| Formula | Space group | Case | Functional | Remark | Result |
|---|---|---|---|---|---|
| Ag1 Co1 Cu1 Ge1 | F-43m, cubic | at p = 10 GPa | PBEsol | doubtful | magnetic moment 0.11 μB/atom |
| B1 Co1 Fe1 | Fmmm, orthorhombic | - | PBE | - | theoretical band gap 0.00 eV |